Calculated properties

- pristine Ni(111), ordered monolayer of the thiol C12H23F3S (R-SH → RS* + ½ H2, R = 12,12,12-trifluorododecyl), 3.85 molecules per nm², 1 per cell: rev-vdW-DF2 (remark: this kind of calculation missed its lab check; such tilts were far too large) polar angle of the tail axis measured from the substrate normal 51 deg
- m-HfO2, Ta-H pair (Ta_Hf–H_i), charge +1, spin 1/2, about C1 symmetry, nucleus: Hf with 7 O at 2.04 to 2.24 Å, 3.41 Å from the atom with the most spin: HSE06 hybrid DFT (remark: this charge is never the stable one) spin density integrated over the atom's Voronoi cell 0.004 electrons, atomic d spin population ρ_d (PAW sphere) 0.003 electrons